Simulation summary

At the r2SCAN level, Pd2Pt9Ag (P4/mmm) shows a logarithmic volume derivative of the magnetic moment of 9.82 and a modulus of hydrostatic compression of 240 GPa.
According to r2SCAN, La4Al (C2/m) has a logarithmic volume derivative of the magnetic moment of 3.23 and a modulus of hydrostatic compression of 27.0 GPa.
According to r2SCAN+U, ZnMnGe2O6 (C2/c) has a logarithmic volume derivative of the magnetic moment of 0.02 and a modulus of hydrostatic compression of 70.7 GPa.
According to r2SCAN, Ba3Fe3N5 (P-1) has a logarithmic volume derivative of the magnetic moment of 0.71 and a modulus of hydrostatic compression of 73.3 GPa.
At the r2SCAN+rVV10 level, CaMnIn4Se8 (R3m) shows a logarithmic volume derivative of the magnetic moment of 0.08 and a modulus of hydrostatic compression of 57.2 GPa.
According to r2SCAN, CrMnCuAu (I-4m2) has a logarithmic volume derivative of the magnetic moment of 0.55 and a modulus of hydrostatic compression of 121 GPa.
According to r2SCAN, CaMn4P2 (Cmmm) has a logarithmic volume derivative of the magnetic moment of 0.71 and a modulus of hydrostatic compression of 67.0 GPa.
At the r2SCAN level, Yb4Rh7Sb6 (Im-3m) shows a logarithmic volume derivative of the magnetic moment of -0.38 and a modulus of hydrostatic compression of 120 GPa.
At the r2SCAN level, CoRhAs2 (P21/m) shows a logarithmic volume derivative of the magnetic moment of 2.29 and a modulus of hydrostatic compression of 162 GPa.
At the r2SCAN+U level, AgMn7O12 (Im-3) shows a logarithmic volume derivative of the magnetic moment of 0.41 and a modulus of hydrostatic compression of 204 GPa.
At the r2SCAN level, CoRh (P-6m2) shows a logarithmic volume derivative of the magnetic moment of 0.69 and a modulus of hydrostatic compression of 240 GPa.
According to r2SCAN, V4Mn5Si (P4/mmm) has a logarithmic volume derivative of the magnetic moment of 1.71 and a modulus of hydrostatic compression of 100 GPa.
At the r2SCAN level, Mn5B3 (I4/mcm) shows a logarithmic volume derivative of the magnetic moment of 2.09 and a modulus of hydrostatic compression of 193 GPa.
At the r2SCAN level, ordered CoIn0.2Ga0.8 (P4/mmm) shows a logarithmic volume derivative of the magnetic moment of 3.51 and a modulus of hydrostatic compression of 156 GPa.
According to r2SCAN+U, Ba2CaMnO6 (C2/c) has a logarithmic volume derivative of the magnetic moment of 0.12 and a modulus of hydrostatic compression of 113 GPa.
According to r2SCAN, Y3O (R-3c) has a logarithmic volume derivative of the magnetic moment of 0.45 and a modulus of hydrostatic compression of 70.6 GPa.
At the r2SCAN level, La5Cu2Ge (I4/mcm) shows a logarithmic volume derivative of the magnetic moment of 7.22 and a modulus of hydrostatic compression of 45.0 GPa.
At the r2SCAN level, Ba2LaHfO6 (C2/m) shows a logarithmic volume derivative of the magnetic moment of 0.44 and a modulus of hydrostatic compression of 106 GPa.
At the r2SCAN level, Fe7Co2 (P-3m1) shows a logarithmic volume derivative of the magnetic moment of 0.50 and a modulus of hydrostatic compression of 192 GPa.
According to r2SCAN, SmCo4B (P6/mmm) (remark: 4f moments left out) has a logarithmic volume derivative of the magnetic moment of 1.36 and a modulus of hydrostatic compression of 159 GPa.
According to r2SCAN, NbVMnNi9 (R3m) has a logarithmic volume derivative of the magnetic moment of 0.41 and a modulus of hydrostatic compression of 217 GPa.
At the r2SCAN+rVV10 level, CrNbS5 (P21/m) shows a logarithmic volume derivative of the magnetic moment of 0.21 and a modulus of hydrostatic compression of 37.9 GPa.
According to r2SCAN, ordered TiFePtGa0.5Al0.5 (P-4m2) has a logarithmic volume derivative of the magnetic moment of 1.99 and a modulus of hydrostatic compression of 175 GPa.
At the r2SCAN+rVV10 level, Ag3MnSe4 (I-42m) shows a logarithmic volume derivative of the magnetic moment of 1.13 and a modulus of hydrostatic compression of 54.9 GPa.